Computed values

We ran r2SCAN on the (11-20) surface of KTlBiF6 [No. 143] and found that its surface formation energy is 0.35 J m⁻². We ran r2SCAN on the (01-12) surface of NaNiO2 (sodium nickelate) [No. 152] and found that its surface formation energy is 0.84 J m⁻². When the (1 1 0) surface of Ca2RuNbO7 [No. 46] is calculated with r2SCAN (remark: may be polar), the surface formation energy is 1.23 J m⁻². When the (112) surface of FeO [P42/mmc] is calculated with r2SCAN, the surface formation energy is 0.64 J m⁻². When the (1 1 6) surface of B2S [No. 141] is calculated with r2SCAN, the surface formation energy is 1.87 J m⁻². We ran PBEsol on the (02-21) surface of Re3Si [No. 167] and found that its surface formation energy is 2.51 J m⁻². We ran r2SCAN on the (2 1 0) surface of Ti2CrMn [No. 225] and found that its surface formation energy is 2.09 J m⁻². We ran r2SCAN on the (20-21) surface of V9In2Bi [No. 165] and found that its surface formation energy is 1.79 J m⁻².